At the r2SCAN level, CaAu in Cmcm shows a bulk modulus B_0 of 53 GPa.

According to r2SCAN, BaRuBe12 in Fm-3c has a bulk modulus B_0 of 83 GPa.

At the r2SCAN+U level, La5CuTi3O15 in P3c1 shows a bulk modulus B_0 of 163 GPa.

At the r2SCAN level, TaNb7Mn16Sn8 in I4mm shows a bulk modulus B_0 of 101 GPa.

At the r2SCAN+U level, Fe6InRh5O18 in P3 shows a bulk modulus B_0 of 222 GPa.

According to r2SCAN, NbCrGe in P4/nmm has a bulk modulus B_0 of 154 GPa.

According to r2SCAN, La3Ni26 in P-3m1 has a bulk modulus B_0 of 162 GPa.

According to r2SCAN, CsAgI2 in C2/c has a bulk modulus B_0 of 11 GPa.

According to r2SCAN+rVV10, In3GaBi4 in P-43m has a bulk modulus B_0 of 40 GPa.

According to r2SCAN, FeCo5In2N2 in I4/mmm has a bulk modulus B_0 of 206 GPa.

At the r2SCAN level, Nb6Mn6Ge4BSb in P-62m shows a bulk modulus B_0 of 155 GPa.

At the r2SCAN+rVV10 level, Na4CdO3 in Cc shows a bulk modulus B_0 of 51 GPa.

According to r2SCAN, CuBe2 in P-3m1 has a bulk modulus B_0 of 147 GPa.

According to r2SCAN, IrN2 in Pa-3 has a bulk modulus B_0 of 329 GPa. Measurements on IrN2 (P21/c) find a bulk modulus of 428 GPa.

According to r2SCAN, La3NiBSe7 in P63 has a bulk modulus B_0 of 60 GPa.

At the r2SCAN level, Co8AlSi4 in R-3m shows a bulk modulus B_0 of 221 GPa.